gaseous W(NH2)3⁻, triplet, anion of: triamidotungsten; ωB97X-D3(BJ); Hirshfeld charge on W -0.07 e; sum of Hirshfeld atomic charges within each amido ligand -0.31 e; Hirshfeld spin on W 1.90; Hirshfeld spin on each NH2 group 0.03
unsupported (101) nanosheet comprising 5 cationic layers of t-ZrO2 (P42/nmc), Miller indices based on a 3.6 × 3.6 × 5.2 Å unit cell, relaxed in-plane lattice constants, areas taken before relaxation, unpassivated; one-shot HSE06 on r²SCAN+rVV10 orbitals and geometries (remark: not checked against measurements); surface energy (mean of both faces) 1.0 J m⁻²; relative energy with the bulk monoclinic (P21/c) phase set to zero 380.9 meV per cation; energy of the parent bulk crystal relative to the bulk monoclinic (P21/c) phase 96.6 meV per cation
thermal ALD of Ru on Ru(0001) from Ru(EtCp)2, then O2, then CH3OH, doses: 10 Pa for 2 s then 100 Pa for 10 s then 100 Pa for 10 s, with 5 s purges; a mean-field microkinetic model on optB88-vdW//rev-vdW-DF2 (worse than guessing on published processes) (remark: this model missed its lab check; the model has no sink for the precursor's carbon, so any that stays limits growth; self-limited growth); net growth per cycle (GPC) of Ru at 200 °C 0.28 atoms/nm²; net growth per cycle (GPC) of Ru at 300 °C 1.2 atoms/nm²; net growth per cycle (GPC) of Ru at 400 °C 0.65 atoms/nm²
monoclinic HfO2 (space group P2_1/c), calcium substituting for hafnium (Ca_{Hf}), μ_tot(q = -1) = 1 μB, μ_tot(q = -2) = 0 μB; HSE06 hybrid DFT (remark: one charge is never the lowest (negative U); the host also self-traps holes; from an extrapolated curve; such barriers missed their lab check, and real ones can be far lower); classical hole capture barrier at charge -2 from the configuration coordinate diagram 0.00 eV; hole capture barrier from Marcus theory (initial charge state -2) 0.01 eV
α-Al2O3 (surface orientation (0001), no adsorbates), ordered monolayer of the sulfonic acid C18H38O3S (R-SO3H → RSO3* + H*, R = octadecyl, H* on a surface anion), 2.56 molecules per square nanometre, with 1 in the computational cell; rev-vdW-DF2 (remark: not checked against measurements); monolayer formation energy per molecule from the uncoated substrate and the vapor (negative values favorable) -4.24 eV; area-normalised energy of reaction between the uncoated substrate and the vapour (negative when exothermic) -10.8 eV/nm²
zb-AlN:Mg,Si with Mg on 16.7% and Si on 16.7% of cation sites, fully relaxed Al32Mg8Si8N48 supercell, one special quasi-random structure; r²SCAN+rVV10; mean Bader charge on Al atoms 2.49 e; mean Bader charge on Si atoms 3.14 e; mean Bader charge on Mg atoms 1.69 e; mean Bader charge on N atoms -2.46 e
the reaction Ti(CH3CH(CH2)CH3)(CH3)Cl2* + H* → Ti(CH3)Cl2* + CH3CH(CH3)CH3* on Al-terminated γ-TiAl(110); RPBE//rev-vdW-DF2 (remark: a much lower path may exist); activation barrier from reactants adsorbed at infinite separation 1.14 eV
gas-phase reaction BMe2(NEtMe) → BMe2(NHMe) + C2H4; ωB97M(2)//PBE0-D3(BJ) (remark: not checked against measurements); ΔH_298K for the reaction 76.3 kJ/mol
the gas-phase reaction C6H6 → cyclo[CCCHCHCHCH] + H2; ωB97M-V//PBE0-D3(BJ) (remark: not checked against measurements); ΔH_298K of reaction 400.6 kJ/mol
the reaction hfac* + HCOOH* → Hhfac* + HCOO* on Rh(111), Hhfac: hexafluoroacetylacetone (enol), hfac: hexafluoroacetylacetonate; rev-vdW-DF2 (remark: not checked against measurements); reaction energy E_rxn, non-interacting separate adsorbates -0.55 eV
clean tungsten (110) surface, tetrakis(dimethylamido)zirconium adsorbed on a full inhibitor layer of acetylacetone (enol) (bound by Hacac → C5H7O2* + ½ H2; 2.7 per nm²), simulation cell cross-section 1.48 nm²; transition-state theory on r²SCAN+rVV10 (remark: not checked against measurements; with estimated vibrations); Arrhenius E_a for molecular desorption at 250 °C 0.67 eV; log₁₀ of the Arrhenius prefactor for desorption of the intact molecule, in s⁻¹, at 250 °C 19.0; log10 of the molecular desorption rate constant in s⁻¹ at 150 °C 10.9; log10 of the molecular desorption rate constant in s⁻¹ at 250 °C 12.5
clean copper (111) surface, bis(cyclopentadienyl)cobalt adsorbed, simulation cell cross-section 0.88 nm²; optB88-vdW//r²SCAN+rVV10 (remark: not checked against measurements); molecular E_ads, negative for exothermic adsorption -1.14 eV
gas-phase reaction HfCp(NMe2)3 + H2O → Hf(NMe2)3(OH) + CpH; r²SCAN-D4//PBE0-D3(BJ) (remark: not checked against measurements; the barrier from the reactants' complex may be much higher); enthalpy of activation at 298 K (one step, relative to separated reactants) 47.0 kJ/mol
one N atom replacing one O atom in amorphous In-Ga-Zn oxide (In:Ga:Zn atomic ratio 3:1:1); DD-PBE0 (remark: a learned potential made the glass; not checked against measurements, and a related check on crystals missed); standard deviation over sites of the Fermi level at which charge states +1 and -1 have equal formation energy 0.32 eV; standard deviation σ of the site-resolved (+1/-1) charge-state transition levels referenced to the valence-band maximum 0.29 eV
am-SiO2 with a surface OH concentration of 4.1 per nm², Si atom (bonded to 2 H, and to O of the surface) of intact adsorbed SiH2, θ = 0.69 nm⁻²; HSE06 ΔSCF on r²SCAN+rVV10 geometries (remark: not checked against measurements; one small patch, and a learned potential made the glass; the surface is metastable, as it has a lower form; at best metastable, as a reacted form is lower); ΔBE(Si 2p3/2) vs. gas-phase SiH2 (reference Si bonded to 2 H) -2.10 eV
surface reaction NH3* → NH2* + H* on the (111) face of iridium at an initial methylcyclopentadienyl (MeCp) coverage of 1.9 nm⁻², cell cross-section 1.61 nm^2; optB88-vdW//rev-vdW-DF2 (remark: not checked against measurements); reaction energy E_rxn, non-interacting separate adsorbates 0.20 eV
one Zn atom on free-standing monolayer graphene with a single-hexagon pore of six missing atoms, at its landing site; r²SCAN+rVV10; net Bader charge of Zn 0.85 e; Hirshfeld-partitioned spin magnetization on Zn 0.00 μB; total magnetic moment 0 μB; d_min(Zn–C) 1.96 Å
gaseous GeH3(NHtBu), name: (tert-butylamino)germane; ωB97X-D3(BJ); vibrational zero-point energy 4.434 eV
gas-phase reaction CoI(CO)4 → CoI(CO)3 + CO; ωB97M(2)//PBE0-D3(BJ) (remark: this method missed its lab check; far from the other functionals; a ground state's spin is unsure); bond dissociation energy at 298 K (as an enthalpy) 207.4 kJ/mol
third transition state in the aqueous cleavage of the Ge-O bond of Ge(OH)F2-OGe(OH)3 (a cluster model of GeO2) by acid hydrolysis with H3O⁺, 3 further explicit waters, etchant at 1 mol/L, associative path; at this point: H transfer; B3LYP-D4/C-PCM; Ge–O_LG distance (LG: leaving group) 1.915 Å; absolute value of the imaginary frequency 434 1/cm
clean molybdenum (110) surface, inhibitor layer of benzoic acid (bound by PhCOOH → C7H5O2* + ½ H2), 1.54 nm² periodic slab, molecular surface concentration 0.7 nm⁻²; r²SCAN+rVV10; mean O–Mo bond distance between adsorbate and surface 2.02 Å; mean C–Mo bond distance between adsorbate and surface 2.49 Å; mean Q_Bader of a molecule's largest adsorbed fragment -1.99 e; Δμ_z of the cell relative to the uninhibited surface, with z along the outward normal and positive meaning positive end outward 0.27 e Å
cubic diamond (C), boron interstitial (B_{i}), neutral charge state, 1 unpaired electron, defect concentration 1 × 10²⁰ cm⁻³, T = 300 K, RTA; r²SCAN + T-matrix and Boltzmann transport (remark: this method missed its lab check; leaves out scattering by the defect's spin or reorientation); frequency below which phonons carry 50% of the heat 5.4 THz; phonon MFP at 50% thermal conductivity accumulation 1800 nm
polar orthorhombic (Pca21) ZrO2 with Gd on 6.25% of the cation sites, Sc on 6.25% of the cation sites and compensating vacancies on 3.12% of the O sites, stress-free, one quasi-random Zr28Gd2Sc2O62 cell, uniform polarization reversal with oxygen crossing the cation planes, through Pbcm; r2SCAN meta-GGA (remark: not checked against measurements; a more distorted form of the stress-free polar phase is lower); energy barrier for polarization reversal 146.9 meV per formula unit; energy difference between the reversed and initial states at fixed dopant positions -1.5 meV per formula unit; P_s along c (ΔP/2) 70.7 μC/cm2
amorphous indium gallium zinc oxide with an atomic ratio of In:Ga:Zn = 4:1:1, Zn atom (neighbours O at 1.94, 1.97, 1.99, 2.18 and 2.34 Å; nearest metal In at 3.12 Å), pristine, quenched model 4; HSE06 ΔSCF on r²SCAN geometries (remark: not checked against measurements; a learned potential made the glass); core-electron binding energy shift ΔCEBE of Zn 2p from the Zn mean in the defect-free film -0.20 eV
cubic O3Sc2 (space group Ia-3), aluminum substituting for scandium (Al_{Sc}), lowest-energy configuration for each charge state; HSE06 hybrid DFT (remark: the supercell may bias an open shell's anisotropy; not checked against measurements); min eig(P_ij), elastic dipole tensor, q = -1, E_F − E_VBM = 0 (positive for expansion) -7.6 eV; middle of the three eigenvalues of the elastic dipole P, charge state q = -1, Fermi level pinned at the VBM, P > 0 for expansion -6.1 eV; maximum eigenvalue of the elastic dipole tensor P_ij for q = -1 and E_F = E_VBM (positive = expansive) -4.5 eV
one vanadium atom on free-standing monolayer 1H-WSe2 with one tungsten vacancy, adsorbed from above; r²SCAN+rVV10 (remark: this method missed its lab check); height relative to the layer mid-plane (negative below) 2.42 Å
silicon-rich hydrogenated amorphous silicon nitride (SiN:H) with 13% H (modelled as Si52N56H16), reaction Si-N + NH3 → Si-NH2 + H-N of one molecule with one Si-N bond, mean over 3 typical bonds; rev-vdW-DF2 on r²SCAN+rVV10 geometries (remark: the same calculation in r2SCAN+rVV10 missed its lab check on reaction energies; the glass is a bond-switching model; many such bonds gave no path; at some sites the attacked bond doesn't fully break; at some sites it includes a lasting rearrangement of the glass); product-state energy with the free molecule plus empty glass as the zero of energy (negative = more stable) 1.58 eV
low-density amorphous structure of InGaZnO4 at 5.24 grams per cubic centimetre, O atom (of a hydroxyl; neighbours In at 2.22 Å (which has 5 O), In at 2.23 Å (6 O), In at 2.41 Å (3 O); H at 0.972 Å; 0.97 Å from the defect) at interstitial H (charge -1; as a hydroxyl; nearest metals In at 2.5 Å, In at 2.7 Å, Zn at 2.8 Å, In at 2.8 Å and In at 3.1 Å); r2SCAN meta-GGA (remark: such values missed their lab check; a learned potential made the glass; metals trap two of the electrons, and in HSE06 such forms are almost never as stable as charge +1; includes a lasting rearrangement of the glass); nuclear quadrupole coupling constant C_Q of ¹⁷O -6.17 MHz; EFG tensor asymmetry 0.17
Al (space group Fm-3m), substitutional Ti (Al site) at the 1/2⟨110⟩ dislocation of edge character, b = 1/2⟨110⟩, line direction ⟨112⟩, slip plane (111), defect spacing of 9.8 Å along the line; RPBE on PBEsol geometries (remark: the same calculation in r2SCAN missed its lab check; only the best place tried, as it's hardly bound or is repelled); E_b to the dislocation, positive if attractive -0.02 eV
Al(dmap)(CH3) adsorbed on Al-terminated θ-CuAl2(001) precovered with 10.9 O per nm², 1.83 nm² cell, dmap: 1-dimethylamino-2-propoxide; rev-vdW-DF2 (remark: the surface itself rearranges; the layer rearranges into a lower form than its reference); net charge of the adsorbed species by Bader analysis 0.83 e; adsorption-induced work function change -1.07 eV; highest unscaled harmonic adsorbate frequency ω_max 3086 1/cm
NbP (space group I4_1md), unsupported Ø 0.49 nm nanowire with [100] axial orientation, made, 4-atom Nb2P2 repeat unit, axial transport at 300 K; r2SCAN meta-GGA (remark: not checked against measurements; gapped, so only thermal carriers conduct and the value is very unsure); ballistic conductance 0.0073 G₀; conductance per unit cross-section in the ballistic limit 0.0029 ×10¹⁵ S/m²; area-normalized ballistic conductance relative to bulk 0.0484; σ/σ_bulk (same constant τ) 0.0131
GaN (wurtzite), Ca content 8.33% and Ti content 8.33% of cation sites, fully relaxed Ga40Ca4Ti4N48 supercell, one special quasi-random structure; DFT (PBEsol) (remark: not checked against measurements); electromechanical coupling coefficient k_t² 3.6 %